Computed values

Formula  Symmetry  System  Method  Computed smallest direct gap [eV]
Cu2Bi2Al2S3Cl8  P63/m  sheet, 2 layers  DFT (PBE)  1.296